[HSE06 on r2SCAN+rVV10 geometries] Al/H co-substituted polar orthorhombic Hf₀.₅Zr₀.₅O₂, Al at 6.25% of the cation sublattice and H at 3.12% of the anion sublattice, stress-free, single Hf₁₅Zr₁₅Al₂O₆₂H₂ special quasirandom structure, collective polarization reversal through the nonpolar tetragonal intermediate (remark: not checked against measurements): switching barrier = 47.5 meV per formula unit
[r2SCAN+rVV10] polar orthorhombic (Pca21) HfO2 with Gd on 6.25% of the cation sites and compensating vacancies on 1.56% of the O sites, (001) film at +1% biaxial strain, one quasi-random Hf30Gd2O63 cell, uniform polarization reversal with the polar and spacer layers swapping roles (remark: not checked against measurements): switching barrier = 37.6 meV per formula unit, energy of the reversed state relative to the start, with the dopants left in place = 15.7 meV per formula unit, spontaneous polarization (half the charge switched along c) = 45.7 μC/cm²
[DFT (LDA)] zinc- and zirconium-codoped wurtzite AlN, with 8.33% and 8.33% of cation sites occupied, respectively, (0001) film with εxx = εyy = +2% in the film plane, one Al₄₀Zn₄Zr₄N₄₈ SQS supercell, all dipoles reversed together via the layered hexagonal structure (remark: not checked against measurements): switching barrier = 199.7 meV per formula unit, energy of the reversed state relative to the start, with the dopants left in place = -2.2 meV per formula unit, spontaneous polarization (half the charge switched along c) = 114.7 μC/cm²
[DFT-r2SCAN] polar orthorhombic (Pca21) ZrO₂ with Ce on 12.5% of the cation sites, (001)-oriented film at -2% epitaxial strain, biaxial, one Zr₂₈Ce₄O₆₄ special quasirandom structure, uniform switching through the t-phase (remark: not checked against measurements): switching barrier = 25.7 meV per formula unit, energy of the reversed state relative to the start, with the dopants left in place = 4.4 meV per formula unit, spontaneous polarization (half the charge switched along c) = 51.9 μC/cm²
[DFT-PBEsol] wurtzite AlN with 33.3% Y on the cation sublattice, (0001) film, equibiaxial strain -1%, one SQS realization (Al₃₂Y₁₆N₄₈), lowest unconstrained path found for polarization switching in 48 f.u. (remark: not checked against measurements): switching barrier = 28.0 meV per formula unit
[DFT (LDA)] wurtzite GaN with Mg on 25% of the cation sites and W on 8.33% of the cation sites, stress-free, one quasi-random Ga32Mg12W4N48 cell, lowest unconstrained path found for polarization reversal in 48 formula units (remark: not checked against measurements): switching barrier = 108.0 meV per formula unit
[HSE06 on r2SCAN+rVV10 geometries] polar orthorhombic Hf₀.₅Zr₀.₅O₂ (space group Pca2₁), -2% biaxially strained (101) film, disorder represented by a single Hf₁₆Zr₁₆O₆₄ SQS, concerted polarization flip via Pbcm as the oxygens pass between cations from one side of their plane to the other (remark: not checked against measurements): switching barrier = 157.1 meV per formula unit
[DFT-PBEsol] Hf₀.₅Zr₀.₅O₂ (polar orthorhombic Pca2₁) doped with Ba on 3.12% of the cation sublattice and charge-balanced by vacancies on 1.56% of O sites, 0% biaxially strained (001) film, disorder represented by a single Zr₁₆Hf₁₅BaO₆₃ SQS, concerted polarization flip via Pbcm as the oxygens pass between cations from one side of their plane to the other (remark: not checked against measurements): switching barrier = 147.0 meV per formula unit, energy of the reversed state relative to the start, with the dopants left in place = 0.6 meV per formula unit, spontaneous polarization (half the charge switched along c) = 64.1 μC/cm²
[r2SCAN+rVV10] magnesium- and tantalum-codoped wurtzite GaN, with 8.33% and 4.17% of cation sites occupied, respectively, zero stress, one Ga₄₂Mg₄Ta₂N₄₈ SQS supercell, best unconstrained minimum-energy path found for switching 48 f.u. (remark: not checked against measurements): switching barrier = 111.0 meV per formula unit
[DFT (LDA)] zinc- and titanium-codoped wurtzite GaN, with 8.33% and 8.33% of cation sites occupied, respectively, (0001) film with εxx = εyy = 0% in the film plane, one Ga₄₀Zn₄Ti₄N₄₈ SQS supercell, all dipoles reversed together via the layered hexagonal structure (remark: not checked against measurements): switching barrier = 462.3 meV per formula unit, energy of the reversed state relative to the start, with the dopants left in place = 1.3 meV per formula unit, spontaneous polarization (half the charge switched along c) = 134.3 μC/cm²
[HSE06 on r2SCAN+rVV10 geometries] HfO₂ (polar orthorhombic, No. 29) doped with Sc and W on 6.25% and 3.12% of the cation sites respectively, zero stress, one Hf₂₉Sc₂WO₆₄ SQS supercell, best unconstrained minimum-energy path found for switching 32 f.u. (remark: not checked against measurements): switching barrier = 67.9 meV per formula unit
[HSE06 on r2SCAN+rVV10 geometries] HfO₂ (polar orthorhombic Pca2₁) doped with La on 12.5% of the cation sublattice and charge-balanced by vacancies on 3.12% of O sites, (001) film, equibiaxial strain -2%, one SQS realization (Hf₂₈La₄O₆₂), lowest unconstrained path found for polarization switching in 32 f.u. (remark: not checked against measurements; the polar phase is strongly distorted): switching barrier = 78.1 meV per formula unit
[r2SCAN+rVV10] HfO₂ (polar orthorhombic Pca2₁) doped with La on 6.25% of the cation sublattice and charge-balanced by vacancies on 1.56% of O sites, (001) film, equibiaxial strain +1%, one SQS realization (Hf₃₀La₂O₆₃), lowest unconstrained path found for polarization switching in 32 f.u. (remark: not checked against measurements): switching barrier = 36.2 meV per formula unit
[DFT (LDA)] wurtzite GaN with 8.33% In on the cation sublattice, (0001) film, equibiaxial strain +3%, one SQS realization (Ga₄₄In₄N₄₈), lowest unconstrained path found for polarization switching in 48 f.u. (remark: not checked against measurements): switching barrier = 102.6 meV per formula unit
[r2SCAN+rVV10] ZrO₂ (polar orthorhombic Pca2₁) doped with La on 6.25% of the cation sublattice and charge-balanced by vacancies on 1.56% of O sites, +2% biaxially strained (111) film, disorder represented by a single Zr₃₀La₂O₆₃ SQS, concerted polarization flip via Pbcm as the oxygens pass between cations from one side of their plane to the other (remark: not checked against measurements): switching barrier = 135.1 meV per formula unit, energy of the reversed state relative to the start, with the dopants left in place = 0.3 meV per formula unit, spontaneous polarization (half the charge switched along c) = 69.7 μC/cm², spontaneous polarization (normal to the film) = 39.6 μC/cm²
[HSE06 on r2SCAN+rVV10 geometries] magnesium- and hafnium-codoped wurtzite GaN, with 8.33% and 8.33% of cation sites occupied, respectively, (0001) film, equibiaxial strain 0%, one SQS realization (Ga₄₀Mg₄Hf₄N₄₈), lowest unconstrained path found for polarization switching in 48 f.u. (remark: not checked against measurements): switching barrier = 95.3 meV per formula unit
[DFT-PBEsol] ZrO₂ (polar orthorhombic, No. 29) doped with Ga and V on 3.12% and 3.12% of the cation sites respectively, 0 GPa, one Zr₃₀GaVO₆₄ quasirandom supercell, spatially uniform +P to −P switching, cross-plane oxygen motion through Pbcm (remark: not checked against measurements): switching barrier = 127.8 meV per formula unit, energy of the reversed state relative to the start, with the dopants left in place = -0.4 meV per formula unit, spontaneous polarization (half the charge switched along c) = 73.3 μC/cm²
[r2SCAN+rVV10] polar orthorhombic (Pca21) HfO2 with Sc on 12.5% of the cation sites and compensating vacancies on 3.12% of the O sites, (111) film at +2% biaxial strain, one quasi-random Hf28Sc4O62 cell, lowest unconstrained path found for polarization reversal in 32 formula units (remark: not checked against measurements; the path passes a structure below both polar states): switching barrier = 6.6 meV per formula unit
[HSE06 on r2SCAN+rVV10 geometries] wurtzite AlN with Mg on 8.33% of the cation sites and Zr on 8.33% of the cation sites, (0001) film at 0% biaxial strain, one quasi-random Al40Mg4Zr4N48 cell, uniform polarization reversal through the layered hexagonal structure (remark: not checked against measurements): switching barrier = 318.2 meV per formula unit
[DFT-PBEsol] polar orthorhombic (Pca21) Hf₀.₅Zr₀.₅O₂ with Se on 3.12% of the anion sites, stress-free, single Hf₁₆Zr₁₆O₆₂Se₂ special quasirandom structure, collective polarization reversal through the nonpolar tetragonal intermediate (remark: not checked against measurements; the tetragonal structure is distorted): switching barrier = 91.1 meV per formula unit, energy of the reversed state relative to the start, with the dopants left in place = 4.2 meV per formula unit, spontaneous polarization (half the charge switched along c) = 61.9 μC/cm²
[DFT-r2SCAN] wurtzite Al₀.₆₇Sc₀.₃₃N with Ti on 8.33% of the cation sites and C on 8.33% of the anion sites, zero stress, one Al₂₈Sc₁₆Ti₄C₄N₄₄ SQS supercell, best unconstrained minimum-energy path found for switching 48 f.u. (remark: not checked against measurements): switching barrier = 66.4 meV per formula unit
[DFT-r2SCAN] Hf₀.₅Zr₀.₅O₂ (polar orthorhombic Pca2₁) doped with Be on 3.12% of the cation sublattice and charge-balanced by vacancies on 1.56% of O sites, -2% biaxially strained (111) film, disorder represented by a single Zr₁₆Hf₁₅BeO₆₃ SQS, concerted polarization flip via Pbcm as the oxygens pass between cations from one side of their plane to the other (remark: not checked against measurements): switching barrier = 134.9 meV per formula unit, energy of the reversed state relative to the start, with the dopants left in place = 5.2 meV per formula unit, spontaneous polarization (half the charge switched along c) = 64.4 μC/cm²
[DFT-PBEsol] Pca21-phase HfO₂ doped with 12.5% Gd and 6.25% Si (cation-site basis) and containing 3.12% compensating O vacancies (O-site basis), stress-free, single Hf₂₆Gd₄Si₂O₆₂ special quasirandom structure, collective polarization reversal through the nonpolar tetragonal intermediate (remark: not checked against measurements; the polar phase is strongly distorted; includes an atom's hop to another site; the tetragonal structure is distorted): switching barrier = 58.8 meV per formula unit, energy of the reversed state relative to the start, with the dopants left in place = 15.7 meV per formula unit, spontaneous polarization (half the charge switched along c) = 37.3 μC/cm²
[DFT-PBEsol] polar orthorhombic (Pca21) Hf0.5Zr0.5O2 with Ca on 6.25% of the cation sites and compensating vacancies on 3.12% of the O sites, (001) film at +2% biaxial strain, one quasi-random Hf15Zr15Ca2O62 cell, uniform polarization reversal with oxygen crossing the cation planes, through Pbcm (remark: not checked against measurements): switching barrier = 144.2 meV per formula unit, energy of the reversed state relative to the start, with the dopants left in place = 1.1 meV per formula unit, spontaneous polarization (half the charge switched along c) = 65.8 μC/cm²
[DFT-PBEsol] ZrO₂ (polar orthorhombic Pca2₁) doped with Lu on 6.25% of the cation sublattice and charge-balanced by vacancies on 1.56% of O sites, +2% biaxially strained (001) film, disorder represented by a single Zr₃₀Lu₂O₆₃ SQS, concerted polarization flip via Pbcm as the oxygens pass between cations from one side of their plane to the other (remark: not checked against measurements): switching barrier = 144.2 meV per formula unit, energy of the reversed state relative to the start, with the dopants left in place = 2.4 meV per formula unit, spontaneous polarization (half the charge switched along c) = 68.5 μC/cm²
[DFT (LDA)] ZnO:S (wurtzite, 4.17% of anion sites substituted), σ = 0, Zn₄₈O₄₆S₂ cell, uniform +P → layered hexagonal → −P switching (remark: not checked against measurements): switching barrier = 145.0 meV per formula unit, energy of the reversed state relative to the start, with the dopants left in place = 0.0 meV per formula unit, spontaneous polarization (half the charge switched along c) = 87.0 μC/cm²
[HSE06 on r2SCAN+rVV10 geometries] polar orthorhombic (Pca21) Hf₀.₅Zr₀.₅O₂ with Sn on 6.25% of the cation sites, 0% biaxially strained (111) film, disorder represented by a single Hf₁₅Zr₁₅Sn₂O₆₄ SQS, concerted polarization flip, polar and spacer layers exchanging roles (remark: not checked against measurements; may be too low, as this method's own top may lie elsewhere; another path to the same state is lower): switching barrier = 38.1 meV per formula unit
[r2SCAN+rVV10] Hf₀.₅Zr₀.₅O₂ (polar orthorhombic Pca2₁) doped with Zn on 3.12% of the cation sublattice and charge-balanced by vacancies on 1.56% of O sites, 0% biaxially strained (001) film, disorder represented by a single Zr₁₆Hf₁₅ZnO₆₃ SQS, concerted polarization flip via Pbcm as the oxygens pass between cations from one side of their plane to the other (remark: not checked against measurements): switching barrier = 143.5 meV per formula unit, energy of the reversed state relative to the start, with the dopants left in place = 0.8 meV per formula unit, spontaneous polarization (half the charge switched along c) = 66.5 μC/cm²
[HSE06 on r2SCAN+rVV10 geometries] HfO₂ (polar orthorhombic Pca2₁) doped with Sc on 6.25% of the cation sublattice and charge-balanced by vacancies on 1.56% of O sites, +2% biaxially strained (111) film, disorder represented by a single Hf₃₀Sc₂O₆₃ SQS, concerted polarization flip via Pbcm as the oxygens pass between cations from one side of their plane to the other (remark: not checked against measurements): switching barrier = 201.8 meV per formula unit
[r2SCAN+rVV10] polar orthorhombic (Pca21) Hf0.5Zr0.5O2 with Al on 3.12% of the cation sites, Sc on 3.12% of the cation sites and compensating vacancies on 1.56% of the O sites, stress-free, one quasi-random Hf15Zr15AlScO63 cell, uniform polarization reversal with oxygen crossing the cation planes, through Pbcm (remark: not checked against measurements): switching barrier = 135.8 meV per formula unit, energy of the reversed state relative to the start, with the dopants left in place = 0.3 meV per formula unit, spontaneous polarization (half the charge switched along c) = 70.6 μC/cm²
[DFT-PBEsol] magnesium- and silicon-codoped wurtzite AlN, with 16.7% and 16.7% of cation sites occupied, respectively, (0001) film with εxx = εyy = +3% in the film plane, one Al₃₂Mg₈Si₈N₄₈ SQS supercell, all dipoles reversed together via the layered hexagonal structure (remark: not checked against measurements): switching barrier = 202.9 meV per formula unit, energy of the reversed state relative to the start, with the dopants left in place = 0.9 meV per formula unit, spontaneous polarization (half the charge switched along c) = 118.7 μC/cm²
[DFT-r2SCAN] wurtzite Al0.67Sc0.33N with Zn on 8.33% of the cation sites and Si on 8.33% of the cation sites, stress-free, one quasi-random Al24Sc16Si4Zn4N48 cell, lowest unconstrained path found for polarization reversal in 48 formula units (remark: not checked against measurements): switching barrier = 60.5 meV per formula unit